We ran RPBE on r²SCAN+rVV10 geometries on a polar Pca2_1 Hf0.5Zr0.5O2(111) slab between the (0001) faces of two ruthenium electrodes shorted together (6 cation planes thick, ordered alloy, hcp Ru strained to fit the film, abrupt single-domain model, polarization counted from cubic fluorite, with Nb in place of all the outermost cations and 1/2 O added for each outermost cation at its top interface, polarized away from the top interface) (remark: not checked against measurements) and found that its electron barrier shift ΔΦe at the upper interface (nonstoichiometric minus stoichiometric) is -0.34 eV.